gas-phase reaction AuMe(C2Me2) → AuMe + butyne, C2Me2: 2-butyne, butyne: 2-butyne; a collision-limit estimate on ωB97M(2)//PBE0-D3(BJ) (remark: not checked against measurements); log10(k∞,max/s⁻¹) at 200 °C: 3.1; log10(k∞,max/s⁻¹) at 300 °C: 5.5; log10(k∞,max/s⁻¹) at 400 °C: 7.1
interstitial-type O defect near the boundary of a SiO$_{2}$ layer on Si$_{3}$N$_{4}$, 3.2 Å into the amorphous Si3N4 from interface 1, bonded to 2 Si at charge 0, bonded to 2 Si at charge -2, Fermi level at the VBM of amorphous Si3N4, against O2 molecules; r2SCAN (remark: one site in one model; not checked against measurements); formation energy (q = 0): -3.33 eV
bare GaN(10-10), etch step HBr(g) → Br (on 1 Ga) + H (on 1 N) (HBr splitting its H-Br bond, starting over Ga and N), 0.99 nm² cell; r²SCAN+rVV10; highest occupied orbital energy of the initial slab on the absolute vacuum scale: -5.88 eV; lowest unoccupied level of the slab relative to the vacuum level before reaction: -3.96 eV; out-of-plane dipole change per cell with the reaction products still adsorbed (relative to the surface before reaction, positive outwards): -0.23 e Å
amorphous InGaZnO_x (In/Ga/Zn molar ratio 5/1/3), Zn atom (bonded to 4 O; 3.83 Å from the defect) at an O vacancy holding one H (charge -1; as H on metal; the missing O was bonded to 1 Ga and 2 Zn; nearest metals In at 1.6 Å, In at 1.8 Å, Zn at 1.9 Å, Zn at 3.5 Å and In at 3.6 Å); r2SCAN (remark: such values missed their lab check; a learned potential made the glass; it may ionize in a larger cell; metals trap two of the electrons, and in HSE06 such forms are almost never as stable as charge +1; the sign means little, as η is near 1); C_Q(⁶⁷Zn): 17.7 MHz; η$_{Q}$: 0.98
non-crystalline SiO$_{2}$, reaction Si-O + H2 → Si-H + H-O of one molecule with one Si-O bond, for one representative 1.62 Å Si–O bond, attacked Si coordinated by 4 O, leaving O by 2 Si, Si–O–Si angle 139°; r²SCAN on r²SCAN+rVV10 geometries (remark: barely checked against measurements; a learned potential made the glass; probably about 0.2 eV too low, to judge by coupled cluster on molecules; the highest of 2 saddles); saddle-point energy (isolated molecule + pristine glass taken as zero): 2.83 eV; activation energy relative to the molecule's lowest-energy state next to the bond: 2.78 eV
gas-phase reaction Ir(Me-amd)3 + H2O → Ir(OH)(Me-amd)2 + HMe-amd, Me-amd: N,N'-dimethylacetamidinato; PBE0-D3(BJ) (remark: not checked against measurements; the saddle lies below the separated products; the barrier from the reactants' complex may be much higher); single-step enthalpy barrier at 298 K from separated reactants: 56.2 kJ/mol; ΔS‡ (298 K, 1 bar), one step, relative to separated reactants: -190 J/(mol K)
gas-phase dissociative ionization e⁻ + ReO2Me → ReO2⁺ + CH3 + 2 e⁻; ωB97M-V//ωB97X-D3(BJ) (remark: not checked against measurements; a ground state's spin is unsure); thermodynamic threshold (T = 0 K): 12.81 eV
*CH$_{3}$CH$_{2}$C → *CH$_{3}$CHC + *H on theta-CuAl$_{2}$(001) (Al-terminated); harmonic transition-state theory on RPBE//rev-vdW-DF2 (remark: the surface itself rearranges); log10 of the forward rate constant in s⁻¹ at 200 °C: 1.2; log10 of the forward rate constant in s⁻¹ at 300 °C: 3.3; log10 of the forward rate constant in s⁻¹ at 400 °C: 4.8; log10 of the reverse rate constant in s⁻¹ at 300 °C, per site at unit coverages: 7.9
h-BN, phosphorus in an interstitial position; r²SCAN+rVV10 (remark: the spin is unsure; a lower state may be missing); number of unpaired electrons in the +3 charge state: 0.0; number of unpaired electrons in the +2 charge state: 1; number of unpaired electrons in the +1 charge state: 2; number of unpaired electrons in the 0 charge state: 1; number of unpaired electrons in the -1 charge state: 0.0; number of unpaired electrons in the -2 charge state: 1
AlSb, nitrogen-on-antimony substitution; r²SCAN+rVV10 with HSE06 band edges; zero-phonon transition energy for hole capture by the q = -1 defect: 1.33 eV
initially bare bixbyite In2O3(111), after replacing 0.6 O per nm² by S, surface unit cell of 1.78 nm²; r²SCAN+rVV10 (remark: from a provisional projection); pre-modification mean ICOHP of the back bonds to O that survive, at surface In that becomes bonded to 1 added S: -3.73 eV; final-state average ICOHP of the unbroken back bonds to O of surface In atoms having 1 added S neighbors: -3.74 eV
beta-Si$_{3}$N$_{4}$, carbon–oxygen defect pair (C$_{\mathrm{N}}$–O$_{\mathrm{i}}$), charge 0, Cs symmetry, atom: the defect's O, with 1 C, 4 Si and 6 N as neighbours; r2SCAN; Einstein wavenumber ν̃_E in the stiffest direction with the remaining atoms held fixed: 758 cm-1; single-atom vibrational frequency along the axis of intermediate stiffness with all other atoms frozen: 311 cm-1; ν̃_E (softest axis, all other atoms fixed): 228 cm-1
BAs [F-43m], intrinsic stacking fault on (111), with 2×10²⁰ free holes per cm³; PBEsol on r²SCAN geometries (remark: not checked against measurements); fault energy per unit area: 28.0 mJ/m²
amorphous ternary oxide containing indium and zinc in a mole ratio of 1 to 1, O atom (bonded to 2 In and 2 Zn at 1.93 to 2.14 Å), no defects, quench #2; r²SCAN with semicore states (remark: such values missed their lab check; a learned potential made the glass); oxygen-17 quadrupolar coupling C_Q: -1.80 MHz
alpha-Al2O3 [R-3c], Pd on Al's site, net spin 0 μB at charge +1 and 1 μB at charge 0; HISS (remark: such values missed their lab check); photon energy of vertical emission on electron capture at charge +1, if radiative: 4.63 eV; E$_{abs}$ for electron photoemission to the conduction band from q = 0 (vertical): 7.58 eV; vertical emission energy for recombination of a valence band hole with the defect in charge state 0: 1.87 eV; vertical absorption energy for exciting a valence band electron to the defect at charge +1: 4.82 eV
gaseous SnCl4(NCMe)⁻, doublet, in loosely held pieces, anion of: (acetonitrile)tetrachlorotin; ωB97X-D3(BJ); Sn Hirshfeld charge: 0.36 e; min. signed Hirshfeld charge on one Cl atom: -0.35 e; maximum Hirshfeld partial charge among the Cl atoms: -0.28 e; Hirshfeld N$_{α}$ − N$_{β}$ for the Sn atom: 0.42; lowest Hirshfeld spin population among the chlorine atoms: 0.07; maximum Hirshfeld spin population on a single Cl atom: 0.23
adsorbed SF$_{6}$ on hydroxylated anatase-TiO$_{2}$(001), 4.7 terminal OH/nm², molecular adsorbate, areal density 0.78 nm⁻²; RPBE-D3//r²SCAN+rVV10 (remark: not checked against measurements; the real surface's reconstruction is left out); adsorption energy (negative if bound): -0.25 eV
gaseous Al(C14H22N5)(Me)2 (C14H22N5 has SMILES Cc1cc(C)n(CC[N-]CCn2nc(C)cc2C)n1), from the crystal with space group P21/c, 4 formula units per primitive cell; rev-vdW-DF2; permanent electric dipole moment (μ): 3.89 D; average Al–N bond length: 1.935 angstrom; average Al–C bond length: 1.984 angstrom
amorphous In-Zn oxide (In:Zn = 1:3), Zn atom (bonded to 4 O; 2.45 Å from the defect) at interstitial H (charge +1; as a hydroxyl; nearest metals Zn at 2.4 Å, Zn at 2.5 Å, Zn at 2.5 Å, Zn at 2.5 Å and In at 2.6 Å); r2SCAN (remark: such values missed their lab check; a learned potential made the glass); C_Q(⁶⁷Zn): 15.5 MHz; η$_{Q}$: 0.80
aqueous deprotonation reaction [RuF₂(H₂O)₄]⁺ → [RuF₂(OH)(H₂O)₃] + H⁺; ωB97M-V/SMD//B3LYP-D4 with 12 explicit outer waters (remark: this method missed its lab check; the method's mean absolute error on like measurements is 1.6 log units); pK_a at 25 °C: 4.1; standard-state reaction Gibbs free energy (25 °C): 23.2 kJ/mol
8-formula-unit cell of α-PbO$_{2}$-phase TiO$_{2}$ containing 1 Al and 1 V in place of Ti atoms, stress-free, lowest-energy arrangement identified; HSE06 on r²SCAN+rVV10 geometries (remark: the same calculation in r2SCAN+rVV10 missed its lab check; these methods wrongly put other TiO2 phases below rutile; the α-PbO2-type cell's phonons weren't tested); ΔE$_{tot}$ w.r.t. the rutile-type phase: -4.1 meV per formula unit
orthorhombic Hf$_{0.5}$Zr$_{0.5}$O$_{2}$(100) slab supported on non-crystalline SiO$_{2}$, Hf atom (bonded to 7 O at 2.03 to 2.23 Å; 6.4 Å into the orthorhombic Hf0.5Zr0.5O2 from the interface) in a stack; r²SCAN ΔSCF on HSE06 geometries (remark: atoms' shifts narrowly missed their lab check; one small model of the interface; the alloy is an ordered stand-in; the frozen core made Hf's shifts 21% too large in test molecules); ΔE$_{B}$(Hf 4f) relative to the average in the orthorhombic Hf$_{0.5}$Zr$_{0.5}$O$_{2}$ interior: 0.04 eV
GaAl$_{7}$N$_{8}$ [No. 8], chromium-on-gallium substitution, alloy with ordered site occupancies; r2SCAN; Bader charge of the Cr atom in charge state +3: 1.91 e; Bader charge of the Cr atom in charge state +2: 1.84 e; Bader charge of the Cr atom in charge state +1: 1.75 e; Bader charge of the Cr atom in charge state 0: 1.59 e; Bader charge of the Cr atom in charge state -1: 1.28 e; Bader charge of the Cr atom in charge state -2: 0.86 e
O-covered Mo(110) (0.50 ML, threefold sites, 2×1), N atom (bonded to 2 C and Si, and to Mo of the surface; one of 2 alike) of intact adsorbed SiMe2(NMe2)2, surface coverage 0.89 nm⁻²; r²SCAN+rVV10; N–C bond length: 1.48 angstrom; N–Si bond length: 1.92 angstrom; N–Mo bond length to the surface: 2.40 angstrom; vertical distance above the highest heavy atom of the adsorbate-free surface: 1.4 angstrom
antipolar orthorhombic Pbca HfO$_{2}$ with 3.12% uncompensated O vacancies on the O sites, epitaxially constrained to the polar phase's -2% biaxially strained (111) plane, in its own most stable orientation, Hf$_{32}$O$_{62}$ cell; PBEsol (remark: not checked against measurements); ΔE vs. polar Pca21 film: -24.3 meV per formula unit
amorphous InGaZnO$_{4}$ (a-InGaZnO$_{4}$), O atom (bonded to 2 In, 1 Ga and 1 Zn; 3.04 Å from the defect) at an O vacancy holding one H (charge -1; as H on metal; the missing O was bonded to 1 In and 3 Ga; nearest metals Ga at 2.0 Å, Ga at 2.2 Å, Ga at 2.5 Å, In at 2.5 Å and In at 2.9 Å); r2SCAN (remark: not checked against measurements; a learned potential made the glass; metals trap two of the electrons, and in HSE06 such forms are almost never as stable as charge +1; without the cell's charged background, about 0.2 eV higher per unit of positive charge; with the core hole its sign may differ); initial-state O 1s core-level binding energy shift relative to the O average in the defect-free film: -0.25 eV; O 1s binding energy shift in the initial-state approximation, relative to the same atom without the defect: 0.08 eV
H adatom overlayer on Ni(111), 0.85 nm² surface supercell; rev-vdW-DF2; surface work function at 1.2 adsorbates/nm²: 5.34 eV; average Bader charge per adsorbate at a coverage of 1.2 nm⁻²: -0.24 e; surface work function at 4.7 adsorbates/nm²: 5.38 eV; average Bader charge per adsorbate at a coverage of 4.7 nm⁻²: -0.23 e; surface work function at 7.1 adsorbates/nm²: 5.40 eV; average Bader charge per adsorbate at a coverage of 7.1 nm⁻²: -0.23 e
Pt [No. 225], atomic H_ads on the (111) face, unreconstructed, with the B step (close-packed, with a triangular microfacet), on the vicinal (332) surface with terraces 12.8 Å wide, one H per 8.3 Å of step, with H at the step, in an hcp hollow, bonded to 1 Pt of the terrace and 2 Pt of the step's foot; PBEsol; height h above the ideal (unrelaxed) step edge: -1.12 angstrom; Δx from the unrelaxed step edge (+x towards the lower terrace): 1.92 angstrom; shortest H-Pt interatomic distance: 1.75 angstrom
Ti(NMe2)4 adsorbed on bare Ru(0001), coverage 0.99 per nm², intact; vdW-DF2; shortest N-Ru bond length between adsorbate and surface: 2.28 angstrom
bare Ge(100) p(2×2) surface with tilted dimers, C atom (bonded to 2 C and N) of intact adsorbed aniline, surface coverage 0.78 nm⁻²; r²SCAN ΔSCF on r²SCAN+rVV10 geometries (remark: not checked against measurements; less sure, as electrons probably drifted into a level that the hole pulls down); C 1s core-level shift relative to C bonded to N and 2 C in gas-phase aniline: -0.19 eV; final-state (screening) part of the C 1s shift (relative to C bonded to N and 2 C in gaseous aniline): -1.92 eV
zinc-blende GeSi [F-43m], Pb on Si's site, ordered model, neutral; r²SCAN + T-matrix and Boltzmann transport (remark: this method missed its lab check; the real, disordered material conducts heat much less well); critical defect concentration for a 10% drop in κ$_{L}$ at room temperature: 5.3e+17 per cm³; critical defect concentration for a 50% drop in κ$_{L}$ at room temperature: 2.7e+19 per cm³
isolated neutral O–Ni diatomic system, state: lowest found, energy reference: free atoms; scalar-relativistic LDA (remark: not checked against measurements); E$_{int}$ at R = 0.9 Å: 37.03 eV; E$_{int}$ at R = 1 Å: 18.64 eV; E$_{int}$ at R = 1.1 Å: 7.309 eV; E$_{int}$ at R = 1.2 Å: 0.556 eV; E$_{int}$ at R = 1.3 Å: -3.247 eV; E$_{int}$ at R = 1.4 Å: -5.200 eV